the reaction Pt(Cp)* → Pt(cyclo[CCHCHCHCH])* + H* on Si-terminated PtSi(011) (axes b < a < c) by optB88-vdW//rev-vdW-DF2 (remark: the same calculation in rev-vdW-DF2 missed its lab check; the barrier may be too low, as DFT didn't follow the whole path) -> forward activation barrier from the adsorbed reactant 0.87 eV
gas-phase ion-pair formation e⁻ + SnCl3(acac) → SnCl2(acac)⁺ + Cl⁻ + e⁻, acac: acetylacetonato by ωB97M-V//ωB97X-D3(BJ) (remark: not checked against measurements) -> thermodynamic threshold (T = 0 K) 6.53 eV
monoclinic hafnia, Cu_{i} center, charge 0, spin 1/2, about C1 symmetry, nucleus: Cu with 4 O at 1.95 to 2.37 Å and 4 Hf at 2.57 to 2.74 Å, part of the defect and with the most spin by DD-PBE0 on HSE06 geometries (remark: transition-metal guests' couplings missed their lab check; this charge is never the stable one) -> ⁶³Cu isotropic hyperfine constant 1995 MHz, b(⁶³Cu) in A∥ = a + 2b 41.1 MHz
gas-phase reaction Sn(allyl)Cl3 → SnCl3 + allyl by a collision-limit estimate on ωB97M(2)//PBE0-D3(BJ) (remark: not checked against measurements) -> upper-limit estimate of log10(k_∞ / s⁻¹) at T = 200 °C -6.5, upper-limit estimate of log10(k_∞ / s⁻¹) at T = 300 °C -2.1, upper-limit estimate of log10(k_∞ / s⁻¹) at T = 400 °C 1.0
Si3Ge (P-4m2) with B on 12.5% of the Ge sites (1.5×10²¹ cm⁻³), ordered alloy, periodic array of neutral dopants, at the undoped r2SCAN lattice, no spin-orbit coupling by TASK on r2SCAN geometries (remark: not checked against measurements) -> calculated forbidden energy gap of the dopant-free host 0.756 eV
substitutional Pt (Ru site, 0.2 Å deep) in Ru/Si-terminated RuSi(110) (CsCl prototype) by rev-vdW-DF2 (remark: this method missed its lab check on pure metals) -> energy to replace one ruthenium atom with platinum using the elemental solids as reservoirs -0.31 eV, impurity segregation energy, E(this site) − E(same site type 4.2 Å deep) -0.96 eV
5-layer stack of WS2 in AbA BcB CaC AcA BaB stacking, registry given bottom first, anions in caps by r2SCAN+rVV10 (remark: not checked against measurements) -> E_CBM at wave vector 0.53 × ΓK w.r.t. the vacuum above the top surface -4.045 eV, proportion of the conduction-band-edge state localised in layer 1 from the bottom 18 %, proportion of the conduction-band-edge state localised in layer 2 from the bottom 30 %, proportion of the conduction-band-edge state localised in layer 3 from the bottom 27 %, proportion of the conduction-band-edge state localised in layer 4 from the bottom 18 %, proportion of the conduction-band-edge state localised in layer 5 from the bottom 7 %
gas-phase abstraction Ru(CH2CHCHCH2)(PhEt) + OH → Ru(cyclo[C(CH2CH2)CHCHCHCHCH])(CH2CHCHCH2) + H2O, PhEt: ethylbenzene by transition-state theory with Eckart tunneling on ωB97M-V//ωB97X-D3(BJ) (remark: not checked against measurements; overstated, as the saddle lies below the reactants) -> log10(k_∞/cm³ molecule⁻¹ s⁻¹) at 100 °C -12.2, log10(k_∞/cm³ molecule⁻¹ s⁻¹) at 200 °C -12.5, log10(k_∞/cm³ molecule⁻¹ s⁻¹) at 300 °C -12.7, log10(k_∞/cm³ molecule⁻¹ s⁻¹) at 400 °C -12.7
amorphous mixed oxide of indium, gallium and zinc in the atomic proportions 1:1:2, Zn atom (bonded to 3 O; to 4 O without the defect; 1.84 Å from the defect) at an O vacancy (charge 0; the missing O was bonded to 1 In and 2 Zn; nearest metals In at 1.8 Å, Zn at 1.8 Å, Zn at 2.2 Å, Zn at 2.8 Å and In at 3.4 Å) by HSE06 on r2SCAN geometries (remark: such values missed their lab check; a learned potential made the glass) -> ⁶⁷Zn quadrupolar coupling constant C_Q 25.2 MHz
reactant complex of the gas-phase insertion Si(CH3)3(N(CH3)2) + SiF2 → CH3N(CH3)Si(CH3)2SiF2CH3, 2S+1 = 1 by ωB97X-D3(BJ) -> silicon–carbon distance for the bond that the reaction cleaves 1.86 Å, Mayer bond order (MBO) of the Si–C bond cleaved during the reaction 1.20, Si–Si distance (bond formed in the reaction) 3.15 Å, MBO(Si–Si) for the bond made in the reaction 0.06, Si-C bond distance (bond that forms during the reaction) 3.46 Å, Si-C MBO (bond formed on reaction) 0.00
diamond cubic Si [Fd-3m], Bi on Si's site next to interstitial N, charge +1, Cs symmetry by r²SCAN -> average N–Si bond length (3 bonds of the defect N, 64-site supercell, single k-point) 1.733 Å, net spin magnetic moment 1 μ_B
amorphous In-Ga-Zn oxide (In:Ga:Zn = 4:2:3), In atom (with a share of the trapped electrons; neighbours O at 2.17, 2.21 and 2.27 Å; nearest metal In at 2.89 Å; 3.73 Å from the defect) at interstitial H (charge -1; as a hydroxyl; nearest metals Zn at 2.4 Å, Zn at 2.4 Å, Ga at 2.5 Å, Zn at 2.6 Å and Ga at 2.8 Å) by r2SCAN ΔSCF (remark: not checked against measurements; a learned potential made the glass; it may ionize in a larger cell; metals trap two of the electrons, and in HSE06 such forms are almost never as stable as charge +1; without the cell's charged background, about 0.2 eV higher per unit of positive charge) -> ΔE_B(In 3d) with respect to the pristine-film In average -0.29 eV
a shorted capacitor of polar (Pca21) ZrO2 (001) between Hf-ended HfN(111) electrodes, 8 cation planes thick, rock-salt HfN strained to fit the film, abrupt single-domain model, polarization counted from cubic fluorite by RPBE on r2SCAN+rVV10 geometries (remark: the same calculation in r2SCAN+rVV10 missed its lab check; a band edge is near the Fermi level in r2SCAN+rVV10, so carriers may spill into the film; includes any change in the interface's bonding) -> electron barrier with polarization pointing away from the electrode minus that with it pointing toward the electrode 0.64 eV
Ru in place of one Al atom 4.2 Å below the Al/Ni-terminated NiAl(110) surface by BEEF-vdW on rescaled rev-vdW-DF2 geometries (remark: the same calculation in rev-vdW-DF2 missed its lab check on pure metals) -> energy to replace one aluminum atom with ruthenium using the elemental solids as reservoirs 1.99 eV
surface-bound CHCCHC on (210)-oriented HfSi (silicon termination, axial lengths b < c < a) by rev-vdW-DF2 -> net Bader charge of the adsorbate -2.79 e, work-function difference between the surface with and without the adsorbate, one adsorbate per 1.07 nm² 0.02 eV, highest harmonic wavenumber of the adsorbate 3009 cm^-1
Al3Sc (L12, Cu3Au structure type), Σ5 (210)[001] symmetric tilt GB, Mg on Al site, X_Al substitutional at the GB, distance to GB plane 1.9 Å, one X atom per 1.12 nm² by r²SCAN (remark: not checked against measurements) -> segregation energy relative to a substitutional site in bulk Al3Sc (negative = favorable segregation) -0.14 eV
PH2* on Cu(111) by RPBE//rev-vdW-DF2 (remark: the same calculation in rev-vdW-DF2 missed its lab check) -> formation energy ΔE_f with respect to gaseous PH3 and H2 -0.20 eV
monoclinic (P21/c) ZrO2 with Gd on 12.5% of the cation sites and Nb on 12.5% of the cation sites, stress-free, one quasi-random Zr24Gd4Nb4O64 cell by r²SCAN (remark: not checked against measurements) -> energy referenced to the polar Pca21 structure -23.7 meV per formula unit
amorphous mixed oxide of indium, gallium and zinc in the atomic proportions 2:2:1, O atom (bonded to 2 In and 1 Ga; to 3 In and 1 Ga without the defect; 3.77 Å from the defect) at interstitial H (charge -1; as a hydroxyl; nearest metals Ga at 2.4 Å, In at 2.4 Å, Zn at 2.5 Å, Zn at 2.7 Å and In at 3.1 Å) by r²SCAN (remark: such values missed their lab check; a learned potential made the glass; metals trap two of the electrons, and in HSE06 such forms are almost never as stable as charge +1; includes a lasting rearrangement of the glass) -> ¹⁷O QCC (C_Q) 4.98 MHz, quadrupolar asymmetry parameter η_Q 0.49
AlMe3 adsorbed on bare Nb(110), coverage 0.81 per nm², intact by rev-vdW-DF2 (remark: the same calculation in r2SCAN+rVV10 missed its lab check; at best metastable, as a reacted form is lower in r2SCAN+rVV10) -> adsorption energy referenced to ½ (AlMe3)2 -1.46 eV
gas-phase abstraction Ti(N(CH3)2)3Cp + H → Ti(CH3NCH2)(N(CH3)2)2Cp + H2 by r2SCAN-D4//ωB97X-D3(BJ) (remark: the same calculation in ωB97M-V missed its lab check on activation energies) -> activation enthalpy ΔH‡ at 298 K for the doublet pathway from isolated reactants -24.6 kJ mol⁻¹
gas-phase dissociative electron attachment e⁻ + SeEtF → SeEt + F⁻ by CCSD(T)//ωB97X-D3(BJ) (remark: not checked against measurements) -> thermodynamic threshold (T = 0 K) 0.15 eV
the gas-phase reaction ZrCl2(NH2)2 → ZrCl2(NH2) + NH2 by a collision-limit estimate on CCSD(T)//PBE0-D3(BJ) (remark: not checked against measurements) -> upper-limit estimate of log10(k_∞ / s⁻¹) at T = 200 °C -27.4, upper-limit estimate of log10(k_∞ / s⁻¹) at T = 300 °C -19.6, upper-limit estimate of log10(k_∞ / s⁻¹) at T = 400 °C -14.1
Ta5As4 [I4/m], r2SCAN-relaxed structure by HSE06 + Boltzmann transport with a constant relaxation time (remark: the same calculation in r2SCAN missed its lab check on Hall coefficients for a constant mean free path; so anisotropic that a polycrystal's value can lie far from the mean) -> normal Hall coefficient at 295 K (low field along a, negative for n-type conduction) 0.207 ×10⁻¹⁰ m³/C, ordinary weak-field Hall coefficient at 295 K with the field along the c axis (negative for electron-like carriers) -40.2 ×10⁻¹⁰ m³/C, ordinary R_H at 295 K (low-field limit, directional average, negative if electron-like) -13.3 ×10⁻¹⁰ m³/C